Crystal & Symmetry & System & Functional & Theoretical largest gap near E$_F$ [eV] & Theoretical gap between the highest occupied and lowest unoccupied levels [eV] \\
\hline
β-SeO$_2$ & No. 26 & Fe replacing Se (Fe$_{\mathrm{Se}}$) (site 2 of 2), 1 of 8 replaced & r2SCAN-L & 1.456 & 1.456 \\